Simulation summary

[BEEF-vdW] Pd2NiTe6 in P-31m: energy of formation = -0.25 eV per atom